DFT results

Mo2SSe2Te (P3m1), ordering with P3m1 symmetry, 4% of pairs unlike by DFT-LDA (remark: doubtful: it includes the strain energy of another functional's geometry) → total energy with respect to the P3m1 configuration with 31% unlike-atom pairs -2.493 meV atom⁻¹